Computed values

bare ruthenium(0001), reaction Hf(OtBu)4 → Hf(OtBu)3* + OtBu* (Hf(OtBu)4 = tetrakis(tert-butoxo)hafnium) at a full inhibitor layer of pyridine (bound by pyridine → pyridine*; 2.5 per nm²), less one molecule per cell,, at a gas pressure of 10 Pa, in a 1.57 nm² simulation cell by transition-state theory on optB88-vdW//r2SCAN+rVV10 (remark: not checked against measurements; from a constrained structure, not a true saddle; the product can fall back, so it assumes a further step that takes 1 s; with estimated vibrations) → log₁₀ of the net reaction rate per surface site (s⁻¹) at 150 °C, side reactions ignored -4.0, log₁₀ of the net reaction rate per surface site (s⁻¹) at 250 °C, side reactions ignored -6.6, log₁₀ of the net reaction rate per surface site (s⁻¹) at 350 °C, side reactions ignored -8.3
a-Al₂O₃ (7.2 OH/nm²), reaction WF6 → WF5* + F* at a full inhibitor layer of acetic acid (bound by AcOH + OH* → C2H3O2* + H2O; 5.4 per nm²), at a gas pressure of 10 Pa, in a 1.11 nm² simulation cell by transition-state theory on r2SCAN+rVV10 (remark: not checked against measurements; from a constrained structure, not a true saddle; one patch of a glass that a learned potential made; other bonds change too; the product can fall back, so it assumes a further step that takes 1 s; the reference layer relaxed to a lower form; the slab has a lower form; with estimated vibrations) → log₁₀ of the net reaction rate per surface site (s⁻¹) at 250 °C, side reactions ignored -15.6, log₁₀ of the net reaction rate per surface site (s⁻¹) at 400 °C, side reactions ignored -15.0, log₁₀ of the net reaction rate per surface site (s⁻¹) at 550 °C, side reactions ignored -14.7
a-SiO₂ (4.1 OH/nm²), reaction O-H* + Hf(NMe2)4 → O-Hf(NMe2)3* + HNMe2 (Hf(NMe2)4 = tetrakis(dimethylamido)hafnium) at a full inhibitor layer of bis(dimethylamino)dimethylsilane (bound by SiMe2(NMe2)2 + H* → SiC4H12N* + C2H7N; 2.1 per nm²), at a gas pressure of 10 Pa, in a 1.45 nm² simulation cell by transition-state theory on rev-vdW-DF2//r2SCAN+rVV10 (remark: not checked against measurements; one patch of a glass that a learned potential made; the slab has a lower form; with estimated vibrations) → log₁₀ of the net reaction rate per surface site (s⁻¹) at 150 °C, side reactions ignored -4.7, log₁₀ of the net reaction rate per surface site (s⁻¹) at 250 °C, side reactions ignored -4.6, log₁₀ of the net reaction rate per surface site (s⁻¹) at 350 °C, side reactions ignored -4.5
amorphous Si₃N₄ with surface densities of 4.3 NH₂ and 4.3 NH per nm², reaction N-H* + AlH3(NMe3) → N-AlH2(NMe3)* + H2 (AlH3(NMe3) = trihydrido(trimethylamine)aluminium), at a gas pressure of 10 Pa, in a 1.16 nm² simulation cell by transition-state theory on rev-vdW-DF2//r2SCAN+rVV10 (remark: this method missed its lab check on sticking probabilities; its edge-sharing tetrahedra may be unusually reactive; one patch of a glass that a learned potential made; the slab has a lower form; with estimated vibrations) → log₁₀ of the net reaction rate per surface site (s⁻¹) at 150 °C, side reactions ignored -3.1, log₁₀ of the net reaction rate per surface site (s⁻¹) at 250 °C, side reactions ignored -2.4, log₁₀ of the net reaction rate per surface site (s⁻¹) at 350 °C, side reactions ignored -1.9, log₁₀ of the net reaction rate per surface site (s⁻¹) at 450 °C, side reactions ignored -1.6
bare tungsten(110), reaction HfCl4 → HfCl3* + Cl* at a full inhibitor layer of acetic acid (bound by AcOH → C2H3O2* + ½ H2; 7.4 per nm²), less one molecule per cell,, at a gas pressure of 10 Pa, in a 1.48 nm² simulation cell by transition-state theory on rev-vdW-DF2//r2SCAN+rVV10 (remark: not checked against measurements; the inhibitors move aside, over an unknown barrier; the product can fall back, so it assumes a further step that takes 1 s; with estimated vibrations) → log₁₀ of the net reaction rate per surface site (s⁻¹) at 150 °C, side reactions ignored -26.0, log₁₀ of the net reaction rate per surface site (s⁻¹) at 250 °C, side reactions ignored -23.2, log₁₀ of the net reaction rate per surface site (s⁻¹) at 350 °C, side reactions ignored -21.7